Simulation summary

YCdAsO [P4/nmm], on the lattice of YZnAsO by MACE-MPA-0 (machine-learned potential) -> Voigt–Reuss–Hill shear modulus 31.33 GPa, Young's modulus (Voigt–Reuss–Hill average) 85.83 GPa, elastic constant C11 186.7 GPa, elastic constant C12 114.9 GPa, elastic constant C13 83.45 GPa, elastic constant C33 112.1 GPa